We ran r2SCAN+rVV10 on Sr5As2P6 (C2/m) and found that its bulk modulus B_0 is 49 GPa. When HgCrTeO6 (C2/c) is calculated with DFT-r2SCAN, the bulk modulus B_0 is 67 GPa. When Sc2TiN2 (Immm) is calculated with DFT-r2SCAN, the bulk modulus B_0 is 166 GPa. When Al2Ge4O11 (P-1) is calculated with r2SCAN+rVV10, the bulk modulus B_0 is 191 GPa. When SrAl4O7 (Pnma) is calculated with DFT-r2SCAN, the bulk modulus B_0 is 35 GPa. We ran DFT-r2SCAN on Y2Be2SiO7 (P-421m) and found that its bulk modulus B_0 is 173 GPa. We ran r2SCAN+U on Zn2VO4 (Imma) and found that its bulk modulus B_0 is 182 GPa. When Ac2GeO5 (Pnma) is calculated with DFT-r2SCAN, the bulk modulus B_0 is 132 GPa. When In2Te (P-3m1) is calculated with DFT-r2SCAN, the bulk modulus B_0 is 27 GPa. When EuGe2-type CaSi2 (P-3m1) is calculated with DFT-r2SCAN, the bulk modulus B_0 is 65 GPa. When Cs2K2OI2 (I4/mmm) is calculated with DFT-r2SCAN, the bulk modulus B_0 is 12 GPa. When LiMnFeO4 (Imma) is calculated with DFT-r2SCAN, the bulk modulus B_0 is 135 GPa. When Bi2MgO4 (C2/m) is calculated with DFT-r2SCAN, the bulk modulus B_0 is 59 GPa. When ZrNb4C4 (I4/m) is calculated with DFT-r2SCAN, the bulk modulus B_0 is 232 GPa. We ran r2SCAN+rVV10 on SmAg3Te3 (R-3) and found that its bulk modulus B_0 is 43 GPa. When Y4AuTe3 (R-3m) is calculated with r2SCAN+rVV10, the bulk modulus B_0 is 66 GPa. We ran DFT-r2SCAN on L12 Pd3Au and found that its bulk modulus B_0 is 174 GPa. We ran r2SCAN+U on Y3VO6 (Cmc21) and found that its bulk modulus B_0 is 145 GPa. Experimentally, Nb3Sn (Pm-3n) has a bulk modulus of 165 GPa (A15, 35 K, adiabatic). We ran DFT-PBEsol on cubic Nb3Sn and found that its bulk modulus B_0 is 178 GPa. We ran r2SCAN+rVV10 on CuZn2GaS4 (I-42m) and found that its bulk modulus B_0 is 85 GPa. When spinel CdAl2O4 (Fd-3m) is calculated with DFT-r2SCAN, the bulk modulus B_0 is 196 GPa. We ran r2SCAN+rVV10 on BiCuW2O8 (P-1) and found that its bulk modulus B_0 is 94 GPa. When SrYPd (P2_1/c) is calculated with DFT-r2SCAN, the bulk modulus B_0 is 35 GPa. We ran DFT-r2SCAN on Cd4ZnTe5 (R3m) and found that its bulk modulus B_0 is 41 GPa.